Calculated properties

With HSE06 (unrelaxed), we obtain for Sb_Ge at the a-Ti₀.₅₀(Si,Ge)0.50/Si₀.₅Ge₀.₅ contact (plane 4, site 3, 1 Ge + 3 Si neighbours, sample 4) an E_seg (bulk → site) of -0.457 eV and an electron barrier height shift of -0.635 eV.

Calculations on the sulfur dopant replacing germanium at site 8 of atomic plane 5 (coordinated by 1 Ge and 3 Si) at the interface between Si₀.₅Ge₀.₅ and amorphous Ti₀.₅₀(Si,Ge)0.50, wide sample 3 with HSE06+SOC yield an E_seg (bulk → site) of -0.702 eV and an electron barrier height shift of -0.655 eV.